First-principles data

Crystal; Symmetry; Case; Method; Result
CdCo2In2MgNi2; P-4m2; 1/1 superlattice; DFT-LDA; magnetic moment 0.00 μB/atom
CaCu4O6Pb; Pmm2; 1/1 superlattice; DFT (PBEsol); K_0 70 GPa